Computed values

pristine Cu(111), ordered monolayer of the thiol C11H22S (R-SH → RS* + ½ H2, R = undec-10-enyl), 3.64 molecules/nm², 1 per cell | rev-vdW-DF2 (remark: not checked against measurements) | work function Φ of the uncoated substrate: 5.07 eV